Simulation summary

formula  theory  remark  energy change on moving the defect from bulk WSi2 to the boundary (negative if energetically favourable) [eV]
diffusion of the W vacancy along the (211) twin boundary in C11b WSi2  PBEsol  not checked against measurements; may depend on the cell's width  -0.37